First-principles data

| formula | space group | case | theory | remark | result |
|---|---|---|---|---|---|
| S₆Si₃Sn | R3 | - | r2SCAN+rVV10 | - | harmonic mean of the directional hole effective masses 0.738 m₀ |
| BrClCuO₂Sr₂(100) slab | I4mm | d_slab = 3.9 Å | MACE-MPA-0 (machine-learned potential) | - | surface energy per unit area 0.59 J/m2 |
| Al₄Cu(101̄1) slab | R3̄m | d_slab = 7.3 Å | SevenNet-0 (machine-learned potential) | - | surface energy per unit area 0.70 J/m2 |
| Cu₃MgZn₉ | P1̄ | neutral missing copper atom (VCu) (next to 10 Zn), supercell size: 26 atoms | HSEsol | - | density of electronic states g(E) within roughly 0.4 eV on either side of the Fermi level 0.214 states/eV per atom |
| As₂K₅Rb(112̄0) slab | P3m1 | d_slab = 5.8 Å | hybrid DFT (HSE06) | - | calculated direct gap Eg,dir 0.377 eV |
| Ag₂BeGeSe₄ | I4̄ | chlorine incorporated on the selenium sublattice (ClSe), 1-in-16 replacement | hybrid DFT (HSE06) | - | calculated largest spacing between adjacent energy levels near the Fermi level 0.895 eV; calculated gap between the highest occupied and lowest unoccupied levels 0.895 eV; total spin moment ms of the cell 1 μB; highest spin moment of any atom 0.237 μB |
| GdDyV2O8 | I-4m2 | - | DFT (r2SCAN) | - | highest spin moment of any atom 6.872 μB |
| HfSi₈Ti₂Zr | Pmm2 | neutral zirconium-on-hafnium antisite defect (ZrHf), 48-atom cell, chemical potentials of the pure elements | hybrid DFT (HSE06) | doubtful: it includes the strain energy of another functional's geometry | defect formation enthalpy ΔHf -0.35 eV |
| CoNiTi₂ | Amm2 | - | optB88-vdW | doubtful: it includes the strain energy of another functional's geometry | E_form -0.42 eV atom⁻¹ |
| AlMoNiTa | F4̄3m | - | DFT-PBEsol | - | calculated energy band gap 0.00 eV |
| GeS₂ (germanium disulfide) | P2₁/c | - | r2SCAN+D3(BJ) | doubtful | harmonic mean of the directional hole effective masses 0.823 m₀ |
| In₄P₃Sb | Amm2 | tellurium incorporated on the antimony sublattice (TeSb), 1-in-4 replacement | vdW-DF | doubtful: it includes the strain energy of another functional's geometry | substitution energy -0.16 eV |
| NiTe (nickel(II) telluride) | R3m | (112̄0) facet, d_slab = 10.3 Å | r2SCAN+rVV10+SOC | - | workfunction 4.79 eV |
| Ag₅Ca₄Mg | P4/mmm | strontium incorporated on the calcium sublattice (SrCa) (8-fold site), 1-in-16 replacement | vdW-DF-C09 | - | density of electronic states g(E) within roughly 0.4 eV on either side of the Fermi level 0.558 states/eV per atom |
| AsFrZn | P6₃/mmc | neutral arsenic-on-zinc antisite defect (AsZn), 24-atom cell, chemical potentials of the pure elements | DFT-PBEsol | - | defect formation enthalpy ΔHf 0.93 eV |
| CsBrF6 | R-3m | Te substituting for Br, 1 in 4 | DFT (r2SCAN) | - | substitution energy -6.34 eV |
| BiC₂GeHf₄ | P6̄m2 | antimony incorporated on the germanium sublattice (SbGe), 1-in-4 replacement | HISS | - | density of electronic states g(E) within roughly 0.4 eV on either side of the Fermi level 0.339 states/eV per atom |
| GeNi₂Zn₃ | Fd3̄m | iron incorporated on the nickel sublattice (FeNi), 1-in-8 replacement | DFT (r2SCAN) | doubtful | total spin moment ms of the cell 2.621 μB |
| CHfSbZr(112̄0) slab | P3̄m1 | d_slab = 6.8 Å | HSE12s | - | calculated energy band gap 0.00 eV |
| antiperovskite rubidium auride oxide | Pm3̄m | chlorine incorporated on the oxygen sublattice (ClO), 1-in-7 replacement | DFT (r2SCAN) | - | substitution energy -1.13 eV |
| Au₂HgSSe₂SiTe | Cm | - | DFT-PBEsol | - | crystal density 7.886 g/cc; average distance from each atom to its closest neighbor 2.372 Å; a-axis length 8.783 Å; c lattice constant 7.013 Å; β (conventional cell) 128.1 °; average distance between Se and its 4 nearest neighbours 2.628 Å |
| fluorite-type CoSi2 | Fm-3m | Na substituting for Si, 1 in 16 | DFT (r2SCAN) | - | density of electronic states g(E) within roughly 0.4 eV on either side of the Fermi level 0.399 states/eV per atom |
| Nb₂Ru | - | (001)-oriented slab, approx. thickness 10 Å, V instead of the outermost Nb | DFT (r2SCAN) | - | net magnetic moment μ 0.81 μ_B/atom |
| Hf₂SeTe₃ | P3̄m1 | - | rev-vdW-DF2 | - | bulk modulus 26 GPa |